Simulation summary

[HSE06] Ca2CN2O (space group R-3m, rhombohedral): theoretical E_g (direct) = 5.410 eV
[GW (G0W0@HSE06)] BaMg2P2O8 (space group R-3, rhombohedral): theoretical E_g (direct) = 8.823 eV